Simulation summary

According to HSE06 hybrid DFT, Cs2VTe2S (space group C2/m) has a calculated band gap of 1.92 eV.
At the HSE06 hybrid DFT level, Ba2MgF6 (space group P21/c) shows a calculated band gap of 9.10 eV.
According to HSE06 hybrid DFT, Ag7NiF12 (space group R-3) has a calculated band gap of 0.00 eV.
According to r2SCAN meta-GGA, Zr3WMn8 (space group P1) has a calculated band gap of 0.00 eV.